Computed values

1. gaseous Cr(CO)5(CNMe), name: pentacarbonyl(methyl isocyanide)chromium: ωB97X-D3(BJ) Hirshfeld charge on the Cr atom 0.19 e, least positive Hirshfeld charge on one carbonyl ligand -0.08 e, most positive Hirshfeld charge on one carbonyl ligand -0.06 e, Hirshfeld charge on the methyl isocyanide ligand 0.14 e